First-principles data

crystal & space group & case & experiment & theory & remark & electron affinity [eV] \\
\hline
Mn1 Te2 Zn1 & R3m, rhombohedral & (11-20) facet, film 8.7 angstroms in thickness & - & DFT (PBEsol) & not the ground state & 4.53 \\
In2Al2N3P & Cm & (010) surface, 7.0 Å film & - & DFT (r2SCAN) & - & 4.18 \\
beta-silicon nitride & P63/m, hexagonal & (0001) facet, film 4.4 angstroms in thickness & Si3N4 (amorphous): electron affinity 2.1 eV & DFT (PBE) & - & 4.53 \\
ordered GaTe0.5S0.5 & - & nanosheet & - & PW91 & - & 4.16 \\
scandium oxide & R-3c, rhombohedral & (0001) facet, film 7.1 angstroms in thickness & - & vdW-DF2 & - & 3.82 \\
alpha-cristobalite silica & P41212, tetragonal & (100) facet, film 5.0 angstroms in thickness & SiO2 (amorphous): electron affinity 0.9 eV (298 K) & DFT (PBE) & - & 2.23 \\
γ-gallium selenide & R3m, rhombohedral & nanosheet, 2L & GaSe (phase not stated): electron affinity 3.35 eV & HSE06+D4 & - & 3.63 \\
β-NaFeO2-type zinc germanium nitride & - & (100) facet, film 8.2 angstroms in thickness & - & DFT (PBE) & - & 4.01 \\
BiSbTe3 & - & sheet & - & HSEsol & - & 4.49 \\
arsenic triselenide & R-3m, rhombohedral & nanosheet, 3L & - & DFT (LDA) & - & 5.06 \\
In2Al2BAs5 & Cm & (010) surface, 7.9 Å film & - & DFT (LDA) & - & 4.36 \\
Pb2SSe & P3m1 & (11-20) surface, 10.1 Å film & - & DFT (PBE) & - & 2.97 \\
K1 Mo3 S3 & P63/m, hexagonal & (0001) facet, film 8.8 angstroms in thickness & - & hybrid DFT (HSE06) & - & 4.14 \\
AgBiO2 & Pmc21 & (110) surface, 7.0 Å film & - & DFT (PBE) & - & 2.73 \\
CdHgZnS3 & Cm & (010) surface, 8.1 Å film & - & HSE06@PBE & - & 4.26 \\
cotunnite (PbCl2) & Pnma & (010) surface, 4.5 Å film & - & DFT (PBE) & - & 3.95 \\
ordered CdSe0.5Te0.5 & P3m1, trigonal & (11-20) facet, film 4.5 angstroms in thickness & - & DFT (PBEsol) & - & 3.52 \\
C6 Li1 Na5 & Imm2, orthorhombic & (010) facet, film 12.1 angstroms in thickness & - & DFT (r2SCAN) & - & 1.14 \\
zinc blende Si0.5Ge0.5 & - & (110) facet, H-passivated thin film, t = 11.7 Å & - & DFT (PBEsol) & - & 3.56 \\
CdSnO3 & Pnma & (001) surface, 8.2 Å film & - & DFT (PBE) & - & 5.89 \\
zinc tin antimonide & - & (110)-oriented slab, ~9 Å thick, outermost Sb replaced by P & - & DFT (PBE) & - & 4.46 \\
ordered Mg0.5Cd0.5Se0.75Te0.25 & P3m1, trigonal & (11-20) facet, film 8.8 angstroms in thickness & - & RPBE & - & 3.65 \\
As1 Ga2 N1 & R3m, rhombohedral & (11-20) facet, film 7.3 angstroms in thickness & - & DFT (LDA) & - & 4.72 \\
α-quartz germanium dioxide & P3221, trigonal & (0001) facet, film 7.6 angstroms in thickness & - & DFT (PBEsol) & - & 5.45 \\